Calculated properties

We ran PBE on monoclinic Ga₆SbPTe₄ (C2/m) and found that its volume per atom is 24.1 Å^3/atom.

When Ti₅Al₂C₃ MAX phase (+1% isotropic strain within the (0001) plane) is calculated with MACE-MPA-0 (machine-learned potential), the volume per atom is 13.4 Å^3/atom.

We ran PBEsol on monoclinic Cd₅Zn₅S₂Te₈ (Cm) (+1% isotropic strain within the (100) plane) and found that its conduction-band effective mass is 0.08 mₑ.

We ran PBEsol on Fe3Co2Mn (P4/mmm) and found that its D(E) averaged from about 0.2 eV below to about 0.2 eV above EF is 0.937 states/eV per atom, its spin polarization near EF is 3.19 % and its largest on-site spin moment is 2.722 Bohr magnetons.

When tetragonal CoFe (P4/nmm) is calculated with PBEsol, the magnetization M is 1.98 μ_B/atom. As measured, CoFe (CsCl type (B2), Pm-3m) has a saturation moment per atom of 2.35 μB (atomically ordered).

When orthorhombic Pd₂InBi (Pmn2₁) is calculated with r2SCAN, the volume per atom is 20.1 Å^3/atom.

We ran PET-OMat-S (machine-learned potential) on monoclinic TaNb₃As₂P₂ (Cm) (uniaxially strained by -0.8% along [010]) and found that its lowest zone-center optical phonon frequency (negative if imaginary) is 120.8 cm^-1.

We ran PET-OMat-S (machine-learned potential) on orthorhombic IrAgCu₂ (Pmm2) and found that its lowest zone-center optical phonon frequency (negative if imaginary) is 85.54 cm^-1.

When orthorhombic FePd₃B₂ (Fmm2) is calculated with LDA (remark: not the ground state; doubtful: it includes the strain energy of another functional's geometry), the ΔEf is -0.07 eV/atom.

When Mo3WS8 (Pmm2) (+1.6% biaxial strain in the (010) plane, other dimensions held) is calculated with HSE06@PBE, the computed electronic band gap is 1.23 eV.

When orthorhombic In₃N₂As (Imm2) is calculated with SCAN, the D(E) averaged from about 0.2 eV below to about 0.2 eV above EF is 0.077 states/eV per atom.

We ran LDA on Bi2SiO5 (Cmc21) and found that its volume per atom is 13.4 Å^3/atom.